MnIrO4 (P2/m)
functional: MS-B86bl
remark: doubtful: it includes the strain energy of another functional's geometry
energy difference ΔE with respect to the P21 phase: -0.62 meV/atom

AsS2 (Pa-3)
functional: PET-MAD-S 1.6 (machine-learned potential)
remark: doubtful: it includes the strain energy of another functional's geometry
energy difference ΔE with respect to the P21 phase: 372.8 meV/atom